According to rev-vdW-DF2, Al(CH$_{3}$)Br* dissociation into AlBr* and CH$_{3}$* on Mo(110) (remark: this method puts whole depositions too far uphill; a bond is so stretched that an adsorbate may be little more than its pieces) has a Δ$_{r}$E for separately adsorbed species of 0.12 eV.

At the r2SCAN+rVV10//rev-vdW-DF2 level, the H-transfer step from adsorbed CH$_{3}$C(C)CH to the Ru(10$\bar{1}$5) surface, CH$_{3}$C(C)CH* → CH$_{2}$C(C)CH* + H* (remark: not checked against measurements) shows a Δ$_{r}$E for separately adsorbed species of 0.20 eV.